rev-vdW-DF2 gives Cu(100) with one Cu atom 3.6 Å below the surface replaced by Zn a z(Zn) − z(top atoms of clean surface) of -3.52 Å, an off-center displacement of Zn of 0.03 Å, a minimum Zn–Cu interatomic distance of 2.56 Å, a Bader net atomic charge Q(Zn) of 0.22 e and a maximum host-atom displacement of 0.06 Å.